Formula, Space group, System, Theory, Remark, Result
niobium nitride, P-6m2, "K replacing Nb, chemical-potential range limited by precipitation of the pure elements or by vacancies forming spontaneously, without other compounds as competing phases", PBEsol on r2SCAN geometries, not checked against measurements; a structure wasn't relaxed in its final electronic state, "K impurity formation energy in the Nb-rich limit, referenced to bulk K 6.58 eV; K impurity formation energy in the N-rich limit, referenced to bulk K 3.92 eV"
ditungsten carbide, P-31m, interstitial Fe atom, optB86b-vdW on r2SCAN geometries, not checked against measurements, heat of solution of Fe from bulk iron 2.84 eV
ruthenium, P6_3/mmc, "interstitial S atom, most stable position, S coordination: 6 Ru, S source: S2(g)", r2SCAN+rVV10 on rescaled r2SCAN geometries, "not checked against measurements; the small cell strains the interstitial, raising its energy", dissolution energy neglecting zero-point vibrations 3.30 eV; energy of dissolution (r2SCAN ZPVE included) 3.36 eV
tantalum hemicarbide, P-3m1, Ge replacing C, RPBE on r2SCAN geometries, not checked against measurements, "heat of solution of germanium (references: bulk Ge, diamond-phase carbon) 4.99 eV"
ditantalum nitride, P-31m, "Be replacing N, lowest-energy inequivalent site", optB86b-vdW on r2SCAN geometries, not checked against measurements, E_sol(Be) vs. bulk Be and N2 4.00 eV
Ti2AlN, P6_3/mmc, "O bound to the Al vacancy, O coordinated by 3 Ti, vacancy formation energy included, O from H2O releasing H2, removed Al referenced to elemental Al", PBEsol on rescaled r2SCAN geometries, not checked against measurements, dissolution energy neglecting zero-point vibrations 1.55 eV; energy of dissolution (r2SCAN ZPVE included) 1.33 eV
tungsten mononitride, Pm-3m, Rh replacing N, RPBE on r2SCAN geometries, not checked against measurements, E_sol(Rh) vs. bulk Rh and N2 3.21 eV
zirconium carbide, Fm-3m, Os replacing Zr, PBEsol on r2SCAN geometries, not checked against measurements, heat of solution of osmium (references: bulk Os and bulk Zr) 4.20 eV
Ni2Al3, P-3m1, "interstitial Br, most stable site, Br takes a site of Ni and pushes that atom out, Br next to 7 Al, host Ni displaced off the lattice sites, Br taken from Br2 gas", DFT-r2SCAN, "not checked against measurements; the lowest interstitial has a host atom off its site, which may take a high barrier to reach", dissolution energy neglecting zero-point vibrations 3.38 eV; heat of solution with zero-point correction 3.39 eV
palladium silicide, P-62m, "Sc replacing Si, lowest-energy inequivalent site", PBEsol on r2SCAN geometries, not checked against measurements, heat of solution of scandium (references: bulk Sc and bulk Si) 0.07 eV
titanium carbide, Fm-3m, "Be replacing Ti, chemical-potential range limited by precipitation of the pure elements or by vacancies forming spontaneously, without other compounds as competing phases", PBEsol on r2SCAN geometries, not checked against measurements, "Be impurity formation energy in the Ti-rich limit, referenced to bulk Be 3.88 eV; Be impurity formation energy in the C-rich limit, referenced to bulk Be 3.21 eV"
K_i in amorphous TiB2, -, "inserted into the largest voids, then relaxed, average over sites", DFT-r2SCAN, "not checked against measurements; a learned potential made the glass; the glass settled further at some sites; an estimate, as the glass settled further at some sites", heat of solution relative to bulk K 3.14 eV